Calculated properties

Formula	Space group	Functional	Result
Ca3SnH	Pm-3m	phonons alone in r2SCAN, at 300 K	mean free path of conduction electrons at room temperature with the r2SCAN meta-GGA 7.9 nm
Ba3Zr2Se3S4	I4/mmm	r2SCAN, of the electrons alone, at long wavelengths	birefringence δ 0.078; optical refractive index 2.764
monoclinic CsTlC$_4$O$_4$	Cm, No. 8	r2SCAN	ρ$_{calc}$ 4.21 g/cm³; cohesive energy per atom 5.34 eV atom⁻¹
tetragonal NiPd$_2$Zn$_4$Ga	I4/mcm, No. 140	a learned potential, Reuss's bound at 300 K, on a structure that the potential relaxed and DFT didn't	bulk modulus in the Reuss approximation at room temperature computed with a machine-learned force field 119.1 GPa